A Ga-on-Sn substitution in PtSnS$_{2}$Se$_{2}$ (P3m1) (1 in 4) was studied in r2SCAN+D3(BJ), where its ΔE$_{sub}$ equals 0.34 eV.
Within GGA-PBEsol, AlCoLiNaO$_{4}$ (Cm) is found to have an E$_{form}$ of -2.09 eV atom⁻¹.
Within HSE06@PBE, an isolated sheet of ordered Mo$_{0.5}$W$_{0.5}$S$_{2}$ is found to have an electron affinity of 3.62 eV.
A neutral Pb interstitial in CrPb2O5 (C2/m) (32-atom cell, from the pure elements) was studied in r²SCAN, where its formation energy E$_{f}$ equals 2.21 eV.
A neutral Zr vacancy defect (site 2 of 2) in ordered Hf$_{0.25}$Zr$_{0.5}$Ti$_{0.25}$N (R3m) (32-atom cell) was studied in GGA-PBEsol, where its near-Fermi-level density of states (DOS, window half-width ≈ 0.4 eV) equals 0.300 states/eV per atom.
Within optB88-vdW, a Sb-on-In substitution in B1 InN (1 in 16) (remark: doubtful: it includes the strain energy of another functional's geometry) is found to have a ΔE$_{sub}$ of 1.39 eV.
A (001)-oriented surface of fcc Al (10.1 Å film) was studied in LDA (remark: doubtful: the k-mesh, or the interpolation on it, may be too coarse), where its near-Fermi-level density of states (DOS, window half-width ≈ 0.2 eV) equals 0.445 states/eV per atom.
Within r²SCAN, ordered PbS$_{0.5}$Te$_{0.5}$ (R-3m) (remark: doubtful: it includes the strain energy of another functional's geometry) is found to have an E$_{form}$ of -0.58 eV atom⁻¹.